Calculated properties

| Compound | Space group | System | Theory | Remark | Result |
|---|---|---|---|---|---|
| wurtzite GaN with Gd on 33.3% of the cation sites | - | (0001) film at -3% biaxial strain, one quasi-random Ga32Gd16N48 cell | DFT (LDA) | not checked against measurements | a-axis length 3.272 Å; c-axis lattice constant 5.465 Å |
| gaseous InH2Ph | - | name: dihydrido(phenyl)indium | ωB97M-V//ωB97X-D3(BJ) | - | C 2p character of the orbital vacated on vertical ionization 97 %; root-mean-square radius of the orbital emptied on vertical ionisation 1.8 Å |
| amorphous InGaZnO4 of low density (5.53 g/cm³) | - | O atom (bonded to 3 In and 1 Zn; 2.97 Å from the defect) at an O vacancy (charge 0; the missing O was bonded to 1 In, 1 Ga and 1 Zn; nearest metals Ga at 1.6 Å, In at 1.8 Å, Zn at 1.9 Å, Zn at 3.1 Å and Zn at 3.1 Å) | LAK on r2SCAN geometries | such values missed their lab check; a learned potential made the glass; includes a lasting rearrangement of the glass | ¹⁷O quadrupolar coupling constant C_Q 2.63 MHz |
| ZrBr + Br⁻ channel of DEA to gaseous ZrBr2 | - | - | ωB97M-V//ωB97X-D3(BJ) | not checked against measurements; a ground state's spin is unsure | thermodynamic threshold energy at 0 K 1.38 eV |
| titanium aluminide (TiAl) | P4/mmm, tetragonal | N_i migration | DFT-r2SCAN | not checked against measurements; run without spin, though r2SCAN would give the crystal moments; reaching this path from the most stable site may cost more | migration energy Em within the (001) plane excluding ZPE 2.16 eV; ZPE-corrected diffusion barrier in the (001) plane 2.13 eV |
| Si3N4/Al0.25Ga0.75N structure with polar interfaces | - | Si atom (bonded to 4 N at 1.70 to 1.80 Å; 1.8 Å from the defect's centre; 2.6 Å into the amorphous Si3N4 from the interface at the metal face (0001) of Al0.25Ga0.75N) at an N dangling bond (backed by two Si) (charge -1; 3.2 Å into the amorphous Si3N4 from the interface at the metal face (0001) of Al0.25Ga0.75N) in a stack | HSE06 ΔSCF | atoms' shifts narrowly missed their lab check; one small model of the interface; the defect has rebonded away from its first site; the frozen core made Si's shifts 12% too large in test molecules | Si 2p BE shift vs. the same atom without the defect -0.86 eV |
| EtOH adsorbed on α-cristobalite SiO2(101) with 4.9 single silanols per nm² | - | molecular adsorbate, areal density 0.61 nm⁻² | r2SCAN+rVV10 | - | Bader net charge on the adsorbed molecule or its fragments 0.04 e; adsorption-induced vacuum level shift -0.44 eV |
| Al | Fm-3m | O-S pair (interstitial O and S off-centre on a vacant Al site), 108-site supercell, 4.99 Å apart, sharing no host neighbours, O beside 4 Al, S beside 5 Al | DFT-r2SCAN | - | displacement of S from the ideal lattice site 0.67 Å |
| formation of AlH3* and N(CH3)3* from AlH3(N(CH3)3)* on the (111)-oriented Ir surface | - | - | RPBE//rev-vdW-DF2 | it probably has a faster way to split; only an estimate, as no saddle converged | intrinsic activation energy of the surface step, from the adsorbed reactant 1.56 eV; ETS − E(gas-phase reactant) -1.77 eV |
| amorphous In-Ga oxide (In:Ga = 1:1) | - | In atom (neighbours O at 2.06, 2.12, 2.17, 2.19, 2.30 and 2.45 Å; nearest metal In at 3.16 Å; 5.32 Å from the defect) at an O vacancy (charge +1; the missing O was bonded to 2 In and 1 Ga; nearest metals In at 2.0 Å, Ga at 3.1 Å, In at 3.1 Å, Ga at 3.2 Å and Ga at 3.2 Å) | DFT-r2SCAN | not checked against measurements; a learned potential made the glass; this method's Ga and In couplings were 30 to 70% too small in two measured radicals; the isotropic part lacks core polarization; this form is never the stable one in HSE06 | isotropic hyperfine interaction with the indium-115 nucleus 58.1 MHz; smallest-magnitude principal value of the ¹¹⁵In hyperfine tensor 57.4 MHz; principal ¹¹⁵In hyperfine coupling constant of intermediate magnitude 57.8 MHz; principal value of A(¹¹⁵In) with the largest magnitude 59.1 MHz |
| gas-phase reaction Co(SiH3)(CO)4 → Co(SiH3)(CO)3 + CO | - | - | a collision-limit estimate on ωB97M-V//PBE0-D3(BJ) | not checked against measurements | common logarithm of an upper bound on the high-pressure-limit rate constant in s⁻¹ at 200 °C 3.2; common logarithm of an upper bound on the high-pressure-limit rate constant in s⁻¹ at 300 °C 5.8; common logarithm of an upper bound on the high-pressure-limit rate constant in s⁻¹ at 400 °C 7.6 |
| layer of adsorbed CH3 on Si-terminated hexagonal MoSi2(10-11) | - | surface cell area 1.07 nm² | r2SCAN+rVV10//rev-vdW-DF2 | not checked against measurements; lies above a mixture of thinner and denser layers in rev-vdW-DF2 | ΔE_ads per adsorbate (mean, 7.5 nm^-2, negative = exothermic) -2.16 eV |